Computed values

Compound, Case, Functional, Remark, Result
In-Ga-O in the amorphous phase (In:Ga at. ratio 1:5), "Ga atom (bonded to 5 O; to 4 O without the defect; 2.32 Å from the defect) at interstitial H (charge -1; as a hydroxyl; nearest metals Ga at 2.3 Å, Ga at 2.5 Å, Ga at 2.6 Å, Ga at 2.7 Å and Ga at 2.9 Å)", DFT (r2SCAN), "such values missed their lab check; a learned potential made the glass; metals trap two of the electrons, and in HSE06 such forms are almost never as stable as charge +1; includes a lasting rearrangement of the glass", ⁷¹Ga NMR quadrupolar coupling parameter C_Q 8.2 MHz; quadrupole asymmetry parameter η 0.61
In-Ga-O in the amorphous phase (In:Ga at. ratio 1:2), "Ga atom (bonded to 4 O; 3.93 Å from the defect) at an O vacancy holding one H (charge -1; as H on metal; the missing O was bonded to 1 In and 2 Ga; nearest metals Ga at 1.5 Å, In at 1.6 Å, Ga at 2.3 Å, Ga at 3.3 Å and In at 3.4 Å)", HSE06 on r2SCAN geometries, "such values missed their lab check; a learned potential made the glass; metals trap two of the electrons, and in HSE06 such forms are almost never as stable as charge +1", ⁷¹Ga NMR quadrupolar coupling parameter C_Q -14.8 MHz